- TiNbN2 (001) in I41/amd, film 6.4 angstroms in thickness: DFT (LDA) computed band gap E_g 0.00 eV
- Pb3Se2Te (010) in C2/m, film 6.7 angstroms in thickness: DFT-r2SCAN computed band gap E_g 0.00 eV